[r2SCAN+rVV10] cesium aluminum oxide CsAlO₂ (space group Fd-3m, no. 227), (331) face: surface energy = 1.30 J/m²
[r²SCAN] manganese aluminum germanide MnAl₂Ge (space group Cmcm, no. 63), (110) face: surface energy = 1.11 J/m²
[r²SCAN] Ag₂SiSe₃ (space group P2₁/c, no. 14), (10-1) face: surface energy = 0.25 J/m²
[r2SCAN+rVV10] SnTi₃C₂ MAX phase (space group P6₃/mmc, no. 194), (0001) face: surface energy = 2.07 J/m²
[r²SCAN] hafnium ruthenium boride HfRu₃B (space group Pm-3m, no. 221), (110) face: surface energy = 2.88 J/m²
[r²SCAN] zirconium niobium carbide Zr₂Nb₂C₃ (space group C2/m, no. 12), (31-1) face: surface energy = 2.03 J/m²
[r2SCAN+U+rVV10] rutile MoO₂ (space group P4₂/mnm, no. 136), (210) face: surface energy = 1.69 J/m²
[r²SCAN] gadolinium palladium germanide Gd₂PdGe₂ (space group C2/m, no. 12), (20-1) face: surface energy = 0.96 J/m²
[r²SCAN] WIr₇ intermetallic (space group Fm-3m, no. 225), (110) face: surface energy = 3.20 J/m²
[r²SCAN] ScMg₂SbO₆ (space group R3, no. 146), (01-12) face (remark: may be polar): surface energy = 1.84 J/m²
[r²SCAN] lead zirconium oxide PbZr₁₅O₃₂ (space group P1, no. 1), (01-2) face: surface energy = 1.39 J/m²
[r²SCAN] InCu₂BSe₄ (space group I-42m, no. 121), (001) face: surface energy = 0.40 J/m²